aqueous [Ge(C2H4O2)(OH)3]⁻, trigonal bipyramidal, singlet, ligand bound by 2 alcohol O; ligand, in any protonation state: ethylene glycol by ωB97M-V/SMD//B3LYP-D4 with no outer waters -> lowest Wiberg bond order from Ge to the ligand's alcohol O 0.55, highest Wiberg bond order from Ge to the ligand's alcohol O 0.65, lowest Wiberg bond order from Ge to hydroxide 0.61, highest Wiberg bond order from Ge to hydroxide 0.68